Calculated properties

one-shot HSE06 on r²SCAN+rVV10 orbitals and geometries predicts that a free-standing (001) film of 6 cation layers cut from polar orthorhombic (Pca21) ZrO2 (polar axis c, 1×2 cell, with 2 × (OH⁻ added on the positive face and H⁺ added on the negative face), doped with 2 Dy for Zr and 1 O vacancy per 53 Å² cell, dopants in the middle layers) (remark: not checked against measurements; the doped film is only metastable; sensitive to the arrangement of H; the k-mesh can miss a band edge; 4f levels left out) has an ionization energy I at the face with positive polarization charge of 7.32 eV, an E<sub>vac</sub> − E<sub>VBM</sub> at the negative polar surface of 7.82 eV, a χ (P⁺ surface) of 2.13 eV, an E<sub>vac</sub> − E<sub>CBM</sub> at the negative polar face of 2.62 eV and a calculated VBM–CBM gap (counting any surface states) of 5.19 eV.
HSE06 on r²SCAN+rVV10 geometries gives an unsupported (101) nanosheet comprising 5 cationic layers of orthorhombic Pca21-ZrO<sub>2</sub> (bare slab, polar direction along c) (remark: this method missed its lab check; it may have no barrier to the lower form; only metastable; the k-mesh can miss a band edge) an IE from the bulk valence band edge (P⁺ face) of 6.43 eV and a bulk-referenced ionization potential of the negatively polarized surface of 7.94 eV.
one-shot HSE06 on r²SCAN+rVV10 orbitals and geometries gives an unsupported (010) nanosheet comprising 6 cationic layers of orthorhombic Pca21-Hf<sub>0.5</sub>Zr<sub>0.5</sub>O<sub>2</sub> (polar axis c, Hf and Zr in alternate planes, 2×1 cell, bare, doped with 1 Si for Hf per 53 Å² cell, dopants in the outermost cation layer) (remark: not checked against measurements; the k-mesh can miss a band edge) an ionization potential (IP) at the face nearest the dopants of 8.67 eV, an ionization energy I of the face farther from the dopants of 8.84 eV, an electron affinity χ on the dopant side of 3.26 eV, an E<sub>vac</sub> − E<sub>CBM</sub> at the far surface of 3.43 eV and a calculated VBM–CBM gap (counting any surface states) of 5.41 eV.
one-shot HSE06 on r²SCAN+rVV10 orbitals and geometries gives a free-standing (100) film of 6 cation layers cut from cubic (fluorite, Fm-3m) CeO2 (with 1 × (O replaced by 2 F) on each face per 29 Å² cell) (remark: not checked against measurements; the k-mesh can miss a band edge) a two-surface average ionization energy (IE) of 8.48 eV.
r²SCAN+rVV10 predicts that an unsupported w-GaN(0001) film (P6_3mc, 6 cation layers) (2×2 lateral cell of 35 Å², positive face decorated with OH⁻ and negative face with H⁺, 3 per face per cell) (remark: the same calculation in HSE06 missed its lab check; sensitive to the arrangement of H; the k-mesh can miss a band edge) has an IE from the bulk valence band edge (P⁺ face) of 5.13 eV.
one-shot HSE06 on r²SCAN+rVV10 orbitals and geometries gives a free-standing (101) film of 6 cation layers cut from tetragonal (P42/nmc) ZrO2 (indexed on a 3.6 × 3.6 × 5.2 Å cell, 1×2 cell, bare, doped with 2 Al for Zr and 1 O vacancy per 91 Å² cell, dopants in the second cation layer) (remark: not checked against measurements; includes a move of the O vacancy to the surface; the k-mesh can miss a band edge) an ionization potential (IP) at the face nearest the dopants of 7.53 eV, an ionization energy I of the face farther from the dopants of 8.05 eV, an electron affinity χ on the dopant side of 1.85 eV, an E<sub>vac</sub> − E<sub>CBM</sub> at the far surface of 2.38 eV and a calculated VBM–CBM gap (counting any surface states) of 5.67 eV.
r²SCAN+rVV10 gives a free-standing (100) film of 6 cation layers cut from non-polar orthorhombic (Pbcn) Hf0.5Zr0.5O2 (indexed on a 4.9 × 5.7 × 5.2 Å cell, Hf and Zr in alternate planes, with 1 HF taken up on each face per 30 Å² cell) (remark: not checked against measurements; sensitive to the arrangement of H; the k-mesh can miss a band edge) a two-surface average ionization energy (IE) of 8.11 eV, an E<sub>ea</sub> averaged over the two sides of 3.17 eV and a calculated VBM–CBM gap (counting any surface states) of 4.95 eV.
r²SCAN+rVV10 gives a free-standing (100) film of 6 cation layers cut from polar orthorhombic (Pca21) Hf0.5Zr0.5O2 (polar axis c, Hf and Zr in alternate planes, 1×2 cell, bare, doped with 1 La for Hf and 1 F for O per 51 Å² cell, dopants in the outermost cation layer at the face with the lower vacuum level before doping) (remark: not checked against measurements; the doped film is only metastable; the k-mesh can miss a band edge) an IP (face with the higher vacuum level prior to doping) of 7.58 eV, an ionisation energy at the face with the lower vacuum level before doping of 6.51 eV, an electron affinity on the side that had the higher vacuum level in the undoped film of 3.43 eV, a χ, face with the lower vacuum level pre-doping of 2.35 eV and a calculated VBM–CBM gap (counting any surface states) of 4.15 eV.
r²SCAN+rVV10 gives an antipolar Pbca Hf<sub>0.5</sub>Zr<sub>0.5</sub>O<sub>2</sub> (001) slab in vacuum (6 cation layers) (indexed on a 10.0 × 5.2 × 5.1 Å cell, Hf and Zr in alternate planes, bare, 1 Sr for Hf and 1 O vacancy per 53 Å² cell, dopants in the second cation layer) (remark: not checked against measurements; includes a lasting rearrangement of the host; the k-mesh can miss a band edge) an ionization potential (IP) at the face nearest the dopants of 8.43 eV, an ionization energy I of the face farther from the dopants of 6.39 eV, an electron affinity χ on the dopant side of 5.15 eV, an E<sub>vac</sub> − E<sub>CBM</sub> at the far surface of 3.11 eV and a calculated VBM–CBM gap (counting any surface states) of 3.28 eV.
r²SCAN+rVV10 gives a free-standing (001) film of 6 cation layers cut from monoclinic (P21/c) Hf0.5Zr0.5O2 (Hf and Zr in alternate planes, 2×1 cell, bare, doped with 2 Gd for Hf and 1 O vacancy per 53 Å² cell, dopants in the outermost cation layer at the face with the lower vacuum level before doping) (remark: not checked against measurements; the k-mesh can miss a band edge; 4f levels left out) an IP (face with the higher vacuum level prior to doping) of 7.85 eV, an ionisation energy at the face with the lower vacuum level before doping of 6.62 eV, an electron affinity on the side that had the higher vacuum level in the undoped film of 3.88 eV, a χ, face with the lower vacuum level pre-doping of 2.65 eV and a calculated VBM–CBM gap (counting any surface states) of 3.97 eV.
r²SCAN+rVV10 gives a substrate-free film with 10 layers of cations cut parallel to (010) from a theta-phase Al<sub>2</sub>O<sub>3</sub> crystal (C2/m) (indices defined for lattice constants 11.8, 2.9, 5.6 Å, nothing adsorbed) (remark: the same calculation in HSE06 missed its lab check; the k-mesh can miss a band edge) an ionization energy from the bulk VBM averaged over both surfaces of 8.50 eV.
r²SCAN+rVV10 predicts that an unsupported (001) slab of rutile TiO<sub>2</sub> (space group P42/mnm) containing 10 cation layers (2×2 slab, both faces treated alike, 2 × (2 N substituting 3 O) per face, per 84 Å² cell) (remark: the same calculation in HSE06 missed its lab check; the k-mesh can miss a band edge) has an ionization energy from the bulk VBM at the surface with the higher vacuum level of 6.32 eV and a bulk-referenced IP of the surface with the lower vacuum energy of 5.90 eV.
one-shot HSE06 on r²SCAN+rVV10 orbitals and geometries gives an unsupported 8-cation-layer HfO<sub>2</sub> (100) slab cleaved from the tetragonal P42/nmc phase (indexing cell: 3.6 × 3.6 × 5.2 Å, surface substitution: O → 2 F, count on each face: 1 per 37 Å² cell) (remark: this method missed its lab check; it may have no barrier to the lower form; only metastable; the k-mesh can miss a band edge) an ionization energy from the bulk VBM averaged over both surfaces of 9.09 eV.
r²SCAN+rVV10 gives an isolated slab with 6 metal-atom layers built from bulk P21/c HfO<sub>2</sub> in the (001) orientation (p(2×1), clean surfaces, 1 Ba on Hf sites plus 1 O vacancy per 53 Å², dopants one cation layer below the surface) (remark: not checked against measurements; the k-mesh can miss a band edge) an ionization potential (IP) at the face nearest the dopants of 7.48 eV, an ionization energy I of the face farther from the dopants of 7.42 eV, an electron affinity χ on the dopant side of 3.29 eV, an E<sub>vac</sub> − E<sub>CBM</sub> at the far surface of 3.23 eV and a calculated VBM–CBM gap (counting any surface states) of 4.19 eV.
r²SCAN+rVV10 predicts that a free-standing (110) film of 6 cation layers cut from rutile (P42/mnm) GeO2 (2×1 cell, bare, doped with 2 Y for Ge and 1 O vacancy per 36 Å² cell, dopants in the middle layers) (remark: not checked against measurements; the k-mesh can miss a band edge) has an ionization energy of the surface with the higher vacuum level of 8.22 eV, a surface ionization potential on the side where the vacuum level lies lower of 7.77 eV, an electron affinity of the surface with the higher vacuum level of 6.30 eV, an electron affinity χ at the face with the lower vacuum level of 5.84 eV and a calculated VBM–CBM gap (counting any surface states) of 1.92 eV.